Calculated properties

ScCuGe (space group P6̄2m), neutral V_Cu center, Cu-rich
functional: r2SCAN meta-GGA
formation energy: 1.21 eV

BaRh₂Ge₂ (space group I4/mmm), neutral V_Rh center, Rh-rich
functional: r2SCAN meta-GGA
formation energy: 1.85 eV

Al₅P₃Se₃ (space group Pmm2), neutral V_P center, site 1c at 0.5 0 0.75, P-rich
functional: r2SCAN meta-GGA
formation energy: 4.42 eV

La₄Cu₆MnS₁₀ (space group P1̄), neutral V_Mn center, Mn-rich
functional: r2SCAN meta-GGA
formation energy: 2.14 eV

CoNi3Si4 (space group P21/m), neutral Co vacancy, Co-rich
functional: r2SCAN meta-GGA
formation energy: 1.95 eV

FeAsO4 (space group P-1), neutral Fe vacancy, Fe-rich
functional: r2SCAN+U
formation energy: 8.79 eV

CaZnSi₃O₈ (space group P1̄), neutral V_Si center, site 2i at 0.37 0.72 0.22, Si-rich
functional: r2SCAN meta-GGA
formation energy: 12.52 eV

LaCoGe₂ (space group Cmcm), neutral V_Ge center, site 4c at 0 0.46 0.25, Ge-rich
functional: r2SCAN meta-GGA
formation energy: 1.95 eV

delafossite CuInO2 (space group R-3m), neutral O vacancy, O-rich
functional: r2SCAN meta-GGA
formation energy: 4.16 eV

Ti₂GeSi (space group Amm2), neutral V_Si center, Si-rich
functional: r2SCAN meta-GGA
formation energy: 2.20 eV

Ag2CdSnSe2S2 (space group Fmm2), neutral Se vacancy, Se-rich
functional: r2SCAN+rVV10
formation energy: 1.58 eV

Y₃ScSb₂ (space group Ibam), neutral V_Y center, site 4a at 0 0 0.25, Y-rich
functional: r2SCAN+rVV10
formation energy: 0.58 eV

TiMoC₂ (space group R3m), neutral V_C center, site 3a at 0 0 0.42, C-rich
functional: r2SCAN meta-GGA
formation energy: 1.91 eV

SrZn₂ (space group Imma), neutral V_Zn center, Zn-rich
functional: r2SCAN meta-GGA
formation energy: 0.84 eV

YSc₅N₆ (space group C2/m), neutral V_Y center, Y-rich
functional: r2SCAN meta-GGA
formation energy: 8.02 eV

Co2Ge (space group Pnma), neutral Co vacancy, site 4c at 0.17 0.25 0.56, Co-rich
functional: r2SCAN meta-GGA
formation energy: 0.34 eV

Ti2AlC MAX phase (space group P63/mmc), neutral C vacancy, C-rich
functional: r2SCAN meta-GGA
formation energy: 3.33 eV

Ge₄Se₃S (space group P1̄), neutral V_S center, S-rich
functional: r2SCAN+rVV10
formation energy: 2.55 eV

P₂Se₂O₉ (space group Cc), neutral V_O center, site 4a at 0.49 0.11 0.38, O-rich
functional: r2SCAN meta-GGA
formation energy: 1.83 eV

Ba₂BiInS₅ (space group Cmc2₁), neutral V_Ba center, site 4a at 0 0.11 0, Ba-rich
functional: r2SCAN+rVV10
formation energy: 7.29 eV

C₈H₈CdN₆S₂ (space group P2₁/c), neutral V_S center, S-rich
functional: r2SCAN+rVV10
formation energy: 1.30 eV

painite (CaAl₉ZrO₁₅(BO₃)), neutral V_Ca center, Ca-rich
functional: r2SCAN meta-GGA
formation energy: 10.21 eV

kappa-phase Zr₉Mo₄O₃, neutral V_Zr center, site 6h at 0.45 0.91 0.25, Zr-rich
functional: r2SCAN meta-GGA
formation energy: 2.86 eV

SrCaSn₂O₆ (space group Pmn2₁), neutral V_Ca center, Ca-rich
functional: r2SCAN meta-GGA
formation energy: 10.39 eV

Hf5Si4 (space group P41212), neutral Si vacancy, site 8b at 0.15 0.8 0.93, Si-rich
functional: r2SCAN meta-GGA
formation energy: 3.27 eV

Zn₂SiO₄ (space group I4̄2d), neutral V_Zn center, Zn-rich
functional: r2SCAN meta-GGA
formation energy: 7.22 eV

BiCuOSe (space group P4/nmm), neutral Se vacancy, Se-rich
functional: r2SCAN meta-GGA
formation energy: 2.60 eV

Sr₃As₄ (space group Fdd2), neutral V_As center, site 16b at 0.09 0.5 0.0, As-rich
functional: r2SCAN+rVV10
formation energy: 1.62 eV

Fe₁₃Ge₃ (space group Pm3̄m), neutral V_Fe center, site 8g at 0.25 0.25 0.25, Fe-rich
functional: r2SCAN meta-GGA
formation energy: 0.90 eV

Ca₂Cu₉Zn₃ (space group C222), neutral V_Ca center, Ca-rich
functional: r2SCAN meta-GGA
formation energy: 2.20 eV

ScMnAl (space group Imma), neutral V_Sc center, Sc-rich
functional: r2SCAN meta-GGA
formation energy: 3.07 eV

Sr₂CoWO₆ (space group P1̄), neutral V_O center, site 2i at 0.29 0.52 0.29, O-rich
functional: r2SCAN+U
formation energy: 5.84 eV